rhombohedral CsRbSn2O3 (R-3m) / DD-PBE0 / threshold energy for strong absorption (10 per micrometer) 3.385 eV / reflectance at 589 nm 14.28 % / index of refraction at 589 nm 2.215 / extinction coefficient k at 589 nm 0.021 / index of refraction at 193 nm 1.498 / extinction coefficient k at 193 nm 0.796